| Crystal | Symmetry | Method | Mean interatomic distance between selenium and its 3 nearest neighbouring atoms [Å] | Mean interatomic distance between tellurium and its 3 nearest neighbouring atoms [Å] |
|---|---|---|---|---|
| Ge8S4TeSe3 | Cm | rev-vdW-DF2 | 2.588 | 2.742 |